Computed values

[PBE+U] Gd₂PdGa₈Al₄ in P4/nbm, No. 125: calculated k-mesh bandgap (can be wider than the actual bandgap, values under 0.1 eV given as 0) = 0.00 eV
[r2SCAN] Cs3MgFe2F9 in P63/mmc: calculated k-mesh bandgap (can be wider than the actual bandgap, values under 0.1 eV given as 0) = 0.91 eV
[r2SCAN] Ni₂VP₂O₉ in I4cm, No. 108: calculated k-mesh bandgap (can be wider than the actual bandgap, values under 0.1 eV given as 0) = 1.80 eV
[r2SCAN] K3MgNi2F9 in P4/mmm: calculated k-mesh bandgap (can be wider than the actual bandgap, values under 0.1 eV given as 0) = 2.55 eV